Simulation summary

At the rev-vdW-DF2 level, W2SeTe3 (P3m1) shows an average volume per atom of 24.2 Å³/atom.
According to PBE, Zr2Si4C3Ge3 (P3m1) (remark: doubtful: it includes the strain energy of another functional's geometry) has a formation energy from the elements of 0.08 eV per atom.
At the revPBE level, Sc2In2GaN5 (R3m) (+1% biaxial strain in the (0001) plane) shows a harmonic average of the effective mass of holes over crystal directions of 0.464 mₑ.
According to PBEsol, TiAgPt2 (P4/mmm) has a Drude plasma energy ħω_p along the c axis of 4.346 eV, an orientationally averaged ρλ figure of merit of 10.91 10⁻¹⁶ Ω m², an ab-plane ρ × λ of 13.72 10⁻¹⁶ Ω m² and a c-axis resistivity–mean free path product of 7.733 10⁻¹⁶ Ω m².